First-principles data

chlorine interstitial (Cl_i) in amorphous In-Ga oxide with In:Ga = 1:1, charge -1, as a chloride ion, with Cl bonded to In at 2.43 Å, In at 2.95 Å
functional: r2SCAN meta-GGA
remark: a learned potential made the glass
highest harmonic vibrational frequency of the defect atoms (host fixed): 312 cm^-1
AIM charge q(Cl) of that atom: -0.68 e

non-crystalline In–Ga–Zn oxide with [In]:[Ga]:[Zn] = 5:1:6, O atom (bonded to 2 In and 2 Zn; 2.90 Å from the defect) at interstitial H (charge +1; as a hydroxyl; nearest metals Zn at 2.2 Å, In at 2.5 Å, Zn at 2.5 Å, In at 2.5 Å and In at 2.6 Å)
functional: HSE06 on r²SCAN geometries
remark: such values missed their lab check; a learned potential made the glass
C_Q(¹⁷O): 2.30 MHz

intermetallic PtAl2 (Fm-3m), B bound to the Pt vacancy
functional: r2SCAN meta-GGA
remark: not checked against measurements; the lowest interstitial has a host atom off its site, which may take a high barrier to reach; in the undisturbed crystal it would dissolve less, bind to vacancies much more strongly and perhaps move faster
log₁₀(N_vac/N_host) for a trapped B fraction of 0.5 at T = 100 °C: -35.0
log₁₀(N_vac/N_host) for a trapped B fraction of 0.5 at T = 400 °C: -19.3
log₁₀(N_vac/N_host) for a trapped B fraction of 0.5 at T = 800 °C: -12.0

alpha-Al2O3 (R-3c), point defect Mn_i, minimum-energy geometry along the jump path
functional: HSE06 hybrid DFT
remark: a rival form or path lies close; not checked against measurements
relaxation volume for q = +1, EF at the VBM: 9.4 Å^3
relaxation volume of the defect with charge +1, electron chemical potential at the CBM: 17.6 Å^3

monoclinic HfO2, nearest-neighbor S_O–Sr_Hf pair, net charge +1, electron spin 1/2, host O site with 3 bonds to Hf averaging 2.08 Å, symmetry close to C1
functional: DD-PBE0 on HSE06 geometries
remark: this charge is never the stable one
net spin magnetization summed over all Hf sites: 0.01 electrons
net spin magnetization summed over all O sites: 0.48 electrons
net spin magnetization summed over all S sites: 0.48 electrons
net spin magnetization summed over all Sr sites: 0.02 electrons

MgO(100) (clean surface), F atom (in C4F5; bonded to C; F-C 1.31 Å; one of 2 alike) of reacted hexafluorobutadiene (split into C4F5 (on Mg and O) and F (on Mg)), areal coverage of 0.71 per square nanometer
functional: PBEsol ΔSCF on r²SCAN+rVV10 geometries
remark: not checked against measurements; other products may be lower
F 1s CLS relative to the F atom bonded to C in gas-phase C4F6, d(F–C) 1.31 Å: -1.64 eV

atomic N adsorbed on GaAs(100)-(2×2), ending in As dimers with one H each, surface concentration 0.78E14 cm-2
functional: r²SCAN+rVV10
remark: at best metastable, as a reacted form is lower in r2SCAN+rVV10; a bond of the surface opens
surface preparation energy (distortion to the adsorption geometry): 1.95 eV
interaction energy between the distorted adsorbate and distorted surface: -5.69 eV
E_ads,nl (nonlocal dispersion part of the adsorption energy): -0.07 eV
ZPE change on adsorption: 0.10 eV
harmonic wavenumber of the highest-frequency adsorbate mode: 710 cm^-1

monoclinic ZrO2 (P21/c), vanadium (V, which isn't a vacancy) on Zr's site, charge +2, spin 1/2, about C1 symmetry, nucleus: O with 4 Zr at 2.15 to 2.30 Å, 2.54 Å from the atom with the most spin
functional: HSE06 hybrid DFT
remark: a lower, rearranged state exists
principal component of A(¹⁷O) with the smallest absolute value: -1.01 MHz
intermediate-magnitude principal value of the ¹⁷O hyperfine tensor: -1.09 MHz
largest-magnitude principal value of the ¹⁷O hyperfine tensor: -12.0 MHz
core-polarization contribution to the ¹⁷O isotropic hyperfine coupling constant: 2.74 MHz

hexagonal La2O3 (P-3m1), point defect In_La
functional: DD-RSH-CAM
remark: this charge state isn't settled
dNN(In–O) at q = +4: 2.12 angstrom
magnitude of the In displacement from its lattice site for defect charge +4: 0.68 angstrom
dNN(In–O) at q = +3: 2.16 angstrom
magnitude of the In displacement from its lattice site for defect charge +3: 0.52 angstrom

uncoated rutile-phase TiO2(110), ordered monolayer of the thiol C6H5F9S (R-SH → RS* + H*, R = 1H,1H,2H,2H-perfluorohexyl, H* on a surface anion)
functional: rev-vdW-DF2
remark: this kind of calculation missed its lab check; sensitive to the slab's thickness; at one density or more, protons moved, so the layer isn't quite the equation's product
grafting density giving the lowest per-molecule energy (of 2.09, 2.61 and 3.49): 2.09 molecules/nm²

the reaction AlH2(acac)* → AlH(acac)* + H* on Al-terminated Ni2Al3(10-11), acac: acetylacetonate
functional: rev-vdW-DF2
remark: this method missed its lab check
apparent activation energy relative to the gas-phase reactant: -2.60 eV

α-cristobalite SiO2(101) bearing 4.9 single silanols per nm² plus 2.5 added HCl per nm², one impact of a neutral 50 eV Ar atom, incident along the normal, on a line that passes 1.64 Å from O 0.3 Å below the top and 1.97 Å from H at the top, slab at 0 K
functional: r²SCAN molecular dynamics
remark: one trajectory, not a mean
maximum depth d_max of Ar below the topmost host atom (negative above it): 4.48 angstrom
nearest approach of the impinging particle to any hydrogen atom: 2.11 angstrom
nearest approach of the impinging particle to any oxygen atom: 1.68 angstrom
nearest approach of the impinging particle to any silicon atom: 1.55 angstrom
max. recoil KE of any Si slab atom: 4.67 eV
max. recoil KE of any O slab atom: 6.22 eV

β-Si3N4(0001) with 6.0 NH2 and 6.0 NH per nm², reaction N-H* + Al2Me6 → N-Al2Me5* + CH4 (first ligand exchange), 1.50 nm² cell
functional: RPBE//r²SCAN+rVV10
remark: not checked against measurements
E(separated products) − E(separated reactants): -0.17 eV
E(separated products) − E(separated reactants) at the best site found: -0.94 eV
reaction energy from isolated reactants to adsorbed products (before desorption): -0.09 eV
energy cost of releasing the product molecule from the surface into the gas phase: -0.08 eV

(001) superlattice composed of the perovskites BaTiO3 and CaTiO3, 1 and 1 cation planes in turn, stress-free, space group Pmm2, pseudocubic axes a ≤ b
functional: DFT (PBEsol)
remark: not checked against measurements; its symmetry isn't settled
polar displacement parallel to a averaged over titanium sites: 0.000 angstrom
average polar displacement of Ti along b: 0.225 angstrom
mean polar displacement Δ_Ti along c: 0.000 angstrom

diffusion of the pair of substitutional Cl and a vacancy on Si sites along the (103)[010] symmetric tilt grain boundary in C11b WSi2
functional: RPBE
remark: not checked against measurements
energy barrier to migration along [010]: 2.47 eV
energy barrier to migration along [-301]: 2.86 eV
lowest-direction migration energy relative to bulk: 1.11 eV
migration barrier in the easiest direction minus the bulk's, plus the segregation energy: -0.50 eV

N2O adsorbate on Rh(111) predosed with 1.3 hfac per square nanometre, 1.57 nm² cell, hfac: hexafluoroacetylacetonate
functional: optB88-vdW//rev-vdW-DF2
remark: the same calculation in rev-vdW-DF2 missed its lab check on clean surfaces; the clean surface's cell may differ in width
change in E_ads with respect to the pristine surface (positive = less strongly bound): 0.00 eV

reactant complex of the gas-phase reaction Hf(CH3O)3Cp + cyclo[NHSiH2NHSiH2] → Hf(NHSiH2NHSiH2OCH3)(CH3O)2Cp, singlet; second reactant: a molecular model of a silazane ring of two Si; surface modeled: silicon nitride
functional: ωB97X-D3(BJ)
remark: a structure keeps a stray imaginary mode
entropy relative to the separated reactants at 298 K and 1 bar: -190.6 J/(mol K)

Al2O3 on the Ga-terminated (001) face of GaSb, Ga atom (bonded to 1 H at 1.74 Å, 2 O at 1.88 to 1.97 Å and 1 Sb at 2.54 Å; 0.8 Å into the GaSb from the interface) in a stack
functional: HSE06 ΔSCF
remark: atoms' shifts narrowly missed their lab check; one small model of the interface
Ga 2p BE shift (reference: mean peak position inside the GaSb): 0.23 eV

substitutional Ga on an Hf site near the amorphous HfO2/amorphous InGaZn4O7 interface, layer: amorphous HfO2, distance from interface 2: 2.1 Å, bonded atoms: 8 O
functional: TASK
remark: one site in one model; the glass itself may hold the carrier; involves a charge at which the stack's own anions bond to each other; the same calculation in HSE06 missed its lab check
+2/+1 trap level above the valence band edge of amorphous InGaZn4O7: 0.20 eV
+1/-1 trap level above the valence band edge of amorphous InGaZn4O7: 0.96 eV

Mg diffusion along the Σ3(111)[1-10] symmetric tilt GB in bcc Mo
functional: RPBE
remark: the same calculation in r2SCAN missed its lab check
migration energy of the Mg–vacancy pair on Mo sites along [1-10]: 1.60 eV
migration energy of the Mg–vacancy pair on Mo sites along [11-2]: 1.60 eV
migration activation energy Em of interstitial(cy) Mg parallel to [1-10]: 1.64 eV
migration activation energy Em of interstitial(cy) Mg parallel to [11-2]: 1.64 eV

hydroxylated wurtzite ZnO(10-10) bearing terminal OH, bridging OH and H2O at 3.0, 3.0 and 3.0 per nm² respectively, O atom (in C5HF6O2; bonded to C) of reacted hexafluoroacetylacetone (enol) (split into C5HF6O2 (on Zn) and H (on O)), areal coverage of 0.75 per square nanometer
functional: r²SCAN ΔSCF on r²SCAN+rVV10 geometries
remark: its lab check passed, but had no case like this; other products may be lower
binding energy Eb of the oxygen 1s level with respect to the vacuum level of the surface without adsorbates (calibrated to one measured line): 536.60 eV
EB(O 1s) − EB(substrate O 1s): 1.65 eV
O 1s XPS shift due to initial-state effects, measured from the substrate's own peak: 0.81 eV
core-hole screening contribution to the O 1s BE shift relative to the substrate signal: 0.84 eV

AlAs (F-43m) with Ge on 3.12% of the Al sites (6.8×10²⁰ cm⁻³), periodic array of neutral dopants, at the undoped r2SCAN lattice, no spin-orbit coupling
functional: r2SCAN meta-GGA
remark: not checked against measurements
calculated band centre of the majority-spin Ge s impurity band in the band gap above the VBM: 1.68 eV
calculated lowest energy of the majority-spin Ge s-like state in the forbidden gap, measured from the valence-band maximum: 1.42 eV
calculated majority-spin Ge s gap-level top, E − E_VBM: 1.77 eV
occupancy of the majority-spin Ge s-like gap state: 85 %
Ge weight of the majority-spin Ge s gap level: 30 %

adsorbed Al(CH3)2Cl splitting into adsorbed Al(CH3)Cl and adsorbed CH3 on the Al-terminated (100) facet of RuAl, precovered with 6.5 CH3 nm⁻², periodic surface cell of 1.07 square nanometres
functional: harmonic transition-state theory on rev-vdW-DF2
remark: this method missed its lab check on clean surfaces' barriers; an adsorbed state may be short-lived; the saddle has no imaginary mode on a rigid slab; the layer rearranges into a higher form than its reference, and a lower one may exist; may be too fast, as any rise to the separated fragments isn't counted
log10(k1/s⁻¹), forward step, T = 200 °C: -4.2
log10(k1/s⁻¹), forward step, T = 300 °C: -1.7
log10(k1/s⁻¹), forward step, T = 400 °C: 0.1

ZrO2 (Pca2₁) doped with Ce at 12.5% of the cation sublattice, lattice-matched to the polar phase's (001) plane under -2% biaxial strain, own minimum-energy orientation, cation disorder from a single Zr28Ce4O64 SQS
functional: r²SCAN+rVV10
remark: not checked against measurements
ΔE relative to the polar Pca2_1 film: -23.9 meV per formula unit